Calculated properties

- lithium niobium fluoride (Li2NbF6) in P-31m, no. 162: DFT (PBEsol) bulk elastic modulus 60 GPa
- Hf2FeIn intermetallic in P4/mmm, no. 123: PET-OMat-S (machine-learned potential) bulk elastic modulus 107 GPa
- cesium silver arsenide (Cs5AgAs2) in R-3m, no. 166: PET-OMat-S+D3(BJ) (machine-learned potential) bulk elastic modulus 15 GPa
- C16H4Br4N4 in P-1, no. 2: rVV10 bulk elastic modulus 18 GPa